Task: estimate the r2SCAN result for neutral interstitial indium in YIn3Te4 (space group R-3m, rhombohedral) (32 atoms per supercell, pure elements as reference) (remark: doubtful).
Answer: defect formation energy 0.91 eV

Task: estimate the MACE-MPA-0 (machine-learned potential) result for a neutral germanium-on-silicon antisite in La2Fe2GeSi (space group P4mm, tetragonal) (24 atoms per supercell, pure elements as reference).
Answer: defect formation energy 0.33 eV

Task: estimate the HSE06 result for a neutral chlorine monovacancy (next to 1 Cd and 2 Mg) in a sheet of MgCd2Cl6 (27 atoms per supercell, pure elements as reference).
Answer: defect formation energy 3.67 eV

Task: estimate the PET-OMat-S (machine-learned potential) result for a neutral titanium monovacancy (site 1 of 2) in Ti3NbRu4 (space group P4/mmm, tetragonal) (32 atoms per supercell, pure elements as reference).
Answer: defect formation energy 3.27 eV

Q: What does r2SCAN give for a neutral indium-on-iridium antisite in SrIr2In9 (space group P6/mmm, hexagonal) (36 atoms per supercell, pure elements as reference)?
A: The defect formation energy is 2.47 eV.

Task: estimate the r2SCAN result for a neutral nitrogen monovacancy (next to 3 Ga, 1 In and 2 Sc) in ScInGaN3 (space group C2/m, monoclinic) (24 atoms per supercell, pure elements as reference).
Answer: defect formation energy 2.83 eV

Task: estimate the PBEsol result for a neutral copper monovacancy in Ta4CuGa (space group I422, tetragonal) (24 atoms per supercell, pure elements as reference).
Answer: defect formation energy 2.34 eV

Task: estimate the PET-MAD-S 1.6 (machine-learned potential) result for a neutral carbon monovacancy (site 4 of 4) in HfTa5C6 (space group P4/mmm, tetragonal) (48 atoms per supercell, pure elements as reference).
Answer: defect formation energy 0.58 eV

Q: What does r²SCAN-L give for a neutral palladium-on-sulfur antisite in Pd6S (space group P-31c, trigonal) (42-atom simulation cell, Pd-rich chemical potentials) (remark: doubtful: it includes the strain energy of another functional's geometry)?
A: The defect formation energy is 3.00 eV.

Task: estimate the PET-MAD-S 1.6 (machine-learned potential) result for a neutral tantalum monovacancy (site 1 of 2) in HfTa2V3C6 (space group P4mm, tetragonal) (48 atoms per supercell, pure elements as reference).
Answer: defect formation energy 4.91 eV

Q: What does TM give for a neutral aluminum monovacancy (site 2 of 2) in GaAl3N4 (space group P-4m2, tetragonal) (32 atoms per supercell, pure elements as reference) (remark: doubtful: it includes the strain energy of another functional's geometry)?
A: The defect formation energy is 8.35 eV.

Q: What does HSE06 give for a neutral tellurium monovacancy (site 1 of 6) in Cd5HgTe6 (space group P1, triclinic) (24 atoms per supercell, pure elements as reference)?
A: The defect formation energy is 2.85 eV.